DFT results

We ran r2SCAN+rVV10 on Ni-doped monoclinic HfO2 (P21/c) with Ni on 6.25% of cation sites and charge-compensating vacancies on 3.12% of O sites (unstressed, disorder represented by a single Hf30Ni2O62 quasirandom cell) and found that its density is 9.819 g/cm^3 and its effective infrared-active mode frequency is 347 cm-1.

When P42/nmc tetragonal HfO2 containing 75% zirconium on the metal sites (unstressed, disorder represented by a single Zr24Hf8O64 quasirandom cell) is calculated with r2SCAN+rVV10, the density is 7.207 g/cm^3 and the effective infrared-active mode frequency is 195 cm-1.